DFT results

| compound | symmetry | case | functional | remark | result |
|---|---|---|---|---|---|
| solid Li(C17H35N4) (C17H35N4 has SMILES CCN(CC)CCN=C(C)C=C(C)[N-]CCN(CC)CC) | - | molecular solid crystallizing in P-1, primitive cell containing 4 formula units | rev-vdW-DF2 | - | mean Li-N bond length 2.070 Å; shortest intermolecular H-H contact 2.03 Å; shortest intermolecular C-H contact 2.69 Å; shortest intermolecular N-H contact 2.75 Å; shortest intermolecular C-Li contact 3.79 Å |
| Mn at the coincidence interface of Ir(111) with N-terminated TiN(111) | - | most stable interstitial site, one solute atom per 1.02 nm², matched at 16:13 surface cells, rotated by 13.9°, TiN strained by 0.8% and 0.8% | r2SCAN | not checked against measurements; an idealized interface, with no sites tried inside the TiN | segregation energy from a substitutional site in bulk Ir (negative if bound) -0.90 eV |
| reaction MoF6(g) + 3/2 SiHCl3(g) + 3/2 H2(g) → Mo(s) + 3/2 SiF4(g) + 9/2 HCl(g) | - | - | rev-vdW-DF2 | this method missed its lab check, putting depositions too far uphill | electronic reaction energy -2.66 eV; reaction free energy with each gas at 1 bar (200 °C) -3.95 eV; reaction free energy with each gas at 1 bar (300 °C) -4.22 eV; reaction free energy with each gas at 1 bar (400 °C) -4.48 eV |
| magnesium and silicon co-doped Al0.67Sc0.33N, hexagonal BN-like polymorph with planarity enforced, 4.17% and 4.17% of cation sites respectively | - | zero external stress, random alloy modelled by one Al28Sc16Si2Mg2N48 SQS | PBEsol | not checked against measurements | energy relative to the wurtzite phase 39.7 meV per formula unit |
| elementary step SiHCl3* → SiCl3* + H* on the Si-terminated (111) surface of CoSi2 at a preadsorbed Si coverage of 16.1 nm⁻² | - | simulation cell of 1.12 nm² in the surface plane | harmonic transition-state theory on RPBE//rev-vdW-DF2 | may be too fast, as any rise to the separated fragments isn't counted; the reactant is unbound in this method, so this means little | log10 of the forward rate constant in s⁻¹ (200 °C) 4.3; log10 of the forward rate constant in s⁻¹ (300 °C) 5.7; log10 of the forward rate constant in s⁻¹ (400 °C) 6.7 |
| beta-gallium oxide | No. 12 | C_O–Be_Ga center, charge +1, at a 4-fold site of Ga, 4-fold site of Ga and a 3-fold site of O, C1 symmetry | r2SCAN | - | bond length C-O (at the defect) 1.273 Å; mean distance from Be to 2 O neighbours (for the defect's Be) 1.529 Å; net spin moment 0 μB |
| reaction Al(CH3CH(CH2)CH3)I* → Al(CH3CH(CH2)CH3)* + I* on Al/Cu-terminated η2-CuAl(001) (axes b < c < a) | - | - | r²SCAN+rVV10//rev-vdW-DF2 | the same calculation in rev-vdW-DF2 missed its lab check | activation barrier from the adsorbed reactant 0.20 eV |
| trigonal Ni2Al3 | No. 164 | point defect Ta_Ni, rich limits from the elemental reference phases or the onset of spontaneous vacancy formation, neglecting secondary compound phases | r2SCAN | not checked against measurements; may not be converged with the cell's size | solution energy (Ni-rich, Ta from bulk Ta) 4.12 eV; solution energy (Al-rich, Ta from bulk Ta) 2.53 eV |
| In-Ga-Zn oxide (amorphous, 4:1:1 metal atomic ratio) | - | O atom (bonded to 2 In and 1 Zn; 3.99 Å from the defect) at an O vacancy (charge +2; the missing O was bonded to 4 In; nearest metals In at 2.2 Å, In at 2.5 Å, In at 2.5 Å, In at 2.6 Å and In at 3.1 Å) | LAK on r²SCAN geometries | such values missed their lab check; a learned potential made the glass | quadrupole coupling C_Q of ¹⁷O 5.32 MHz |
| c-silicon | - | Fe_i–Zn_Si center, most stable geometry for each charge state | r2SCAN | - | transition level above valence band (0/-1) 0.50 eV; pressure coefficient of the transition level's height above the valence band (0/-1) -11 meV/GPa; pressure coefficient of the transition level's depth below the conduction band (0/-1) -6 meV/GPa |
| interstitial H near the a-HfO2/a-Al2O3 interface | - | depth of 2.7 Å in amorphous HfO2 from interface 1, 1 O neighbor(s) in charge state +1, 2 Hf neighbor(s) in charge state -1 | HSE06 | one site in one model; a metastable level; the H stays a proton, with its electrons on the stack's own atoms; this method missed its lab check | transition level above valence band of amorphous HfO2 (0/-1) 2.23 eV; transition level below conduction band of amorphous HfO2 (0/-1) 3.32 eV; transition level above valence band of amorphous Al2O3 (0/-1) 2.40 eV; transition level below conduction band of amorphous Al2O3 (0/-1) 3.04 eV |
| W(110) surface, no adsorbates or surface termination groups | - | reaction Pt(MeCp)Me3 → Pt(MeCp)Me2* + Me* (dissociative adsorption), 1.13 nm² slab cell | r²SCAN+rVV10 | this method missed its lab check on barriers; a barrierless path may exist; a higher saddle may lie on the way; crowded by its periodic images | transition-state energy (relative to the separated reactants) -4.32 eV; reverse barrier 1.56 eV |
| W/o-Hf0.5Zr0.5O2/W stack in short circuit ((001)-oriented Pca2_1 film, (110)-oriented metal) | - | 8 cation planes thick, ordered alloy, bcc W strained to fit the film, abrupt single-domain model, polarization counted from cubic fluorite, with Zr in place of all the outermost cations at its top interface | RPBE on r²SCAN+rVV10 geometries | not checked against measurements; such voltages were far off in lab checks, mostly with the wrong sign | built-in voltage (top electron barrier minus bottom, at zero displacement field) 0.05 V |
| a-SiO2 slab with a surface OH concentration of 4.1 per nm² | - | reaction (O)2Si(SiCl3)Cl* + H2O → (O)2Si(SiCl3)(OH)* + HCl (co-reactant's ligand exchange; following O-H* + Si2Cl6 → O-Si(SiCl3)Cl2* + HCl and then O-H* + O-Si(SiCl3)Cl2* → (O)2Si(SiCl3)Cl* + HCl; the grafted Si is bonded to two O of the surface; SiCl3 = trichlorosilyl), periodic cell with a 1.45 nm² cross section | RPBE//r²SCAN+rVV10 | not checked against measurements; one patch of a glass that a learned potential made | adsorption energy before reaction (negative if bound) -0.22 eV; reaction energy (from the separated reactants to the separated products) -0.24 eV; reaction energy (from the separated reactants to the adsorbed products, before desorption) -0.35 eV; desorption energy of the gaseous product 0.11 eV |
| wurtzite Al0.75Sc0.25N co-doped with Ca (8.33% of cation sites) and Zr (8.33% of cation sites) | - | zero pressure, single Al28Sc12Zr4Ca4N48 SQS realization, lowest switching path found with all atoms free to move independently, 48 f.u. | r²SCAN+rVV10 | not checked against measurements | switching barrier 49.1 meV per formula unit |
| Sc interstitial in a-Si2N2O | - | net charge +1, Fermi energy at midgap, cell average over ground-state sites | r²SCAN+rVV10 on r²SCAN geometries | not checked against measurements; a learned potential made the glass; the guest binds to a flaw of the glass in some cells; the glass settled further in some cells | solution energy (against bulk Sc) -2.24 eV; solution energy (against a free Sc atom) -6.44 eV |